Task: estimate the r2SCAN, on the structure from r2SCANh result for Ge2Si [P43212].
Answer: ion-clamped dielectric constant from the r2SCAN meta-GGA 21.74

Q: What does r2SCAN, on the structure from HSE06 give for Ag2TaNbO6 [R3]?
A: The ion-clamped dielectric constant from the r2SCAN meta-GGA is 5.88.